DFT results

When BiO2 in P21/c is calculated with r2SCAN, the shear modulus is 37 GPa and the Young's modulus is 98 GPa.
We ran PBEsol on tetragonal GaHfTe in P4/nmm and found that its shear modulus is 63 GPa and its Young's modulus is 157 GPa.
When NaCaZnSiC6 in P3m1 is calculated with r2SCAN, the shear modulus is 64 GPa and the Young's modulus is 156 GPa.
We ran r2SCAN on monoclinic K2InCr2HfSe8 in C2 and found that its shear modulus is 14 GPa and its Young's modulus is 37 GPa.
We ran r2SCAN on hexagonal Sc5AgPb3 in P63/mcm and found that its shear modulus is 45 GPa and its Young's modulus is 112 GPa.
When K2LiTi4Si8O24 in P-1 is calculated with r2SCAN, the shear modulus is 32 GPa and the Young's modulus is 85 GPa.
We ran r2SCAN+rVV10 on rhombohedral Sc2Hf5S13 in R3 and found that its shear modulus is 28 GPa and its Young's modulus is 69 GPa.
We ran PBEsol on Ba3CrO5 in P4/mmm and found that its shear modulus is 48 GPa and its Young's modulus is 126 GPa.